| formula | case | method | remark | decadic logarithm of the reactive sticking coefficient at 300 °C in the absence of blocking by the layer |
|---|---|---|---|---|
| HCOOH(ads) → CHOH(ads) + O(ads) on acetylacetonate-covered Ir(111) (1.9 ligands/nm²) | 1.61 nm² cell, acac: acetylacetonate | harmonic transition-state theory on rev-vdW-DF2 | this method missed its lab check on clean surfaces' barriers; any barrier to entering the layer is left out | -6.5 |
| the reaction HCHO* → CH2* + O* on Ru(0001) precovered with 1.9 (Cp) per nm² | 1.59 nm² cell | harmonic transition-state theory on rev-vdW-DF2 | this method missed its lab check on clean surfaces' barriers; any barrier to entering the layer is left out | -0.1 |
| the reaction CH3OH* → CH3O* + H* on Mo(110) precovered with 4.5 N(CH3)2 per nm² | 1.12 nm² cell | harmonic transition-state theory on RPBE//rev-vdW-DF2 | the layer rearranges into a higher form than its reference, and a lower one may exist; any barrier to entering the layer is left out | -12.1 |